Computed values

B3 aluminum arsenide(110), 4.1 Å film / PET-OMat-S (machine-learned potential) / γ_surf: 0.58 J/m2
In₃PAsSb(010) in Cm, 4.4 Å film / optB86b-vdW / calculated lowest direct bandgap: 1.576 eV
spinel silicon nitride, indium incorporated on the silicon sublattice (In_Si) (6-fold site), 1 in 12 / PBE (remark: doubtful) / substitutional energy: 6.33 eV
SnBiSbTe₄ in R3m / PBEsol (remark: doubtful: the gap is so narrow that the bands may be inverted) / electron effective mass: 0.10 m_0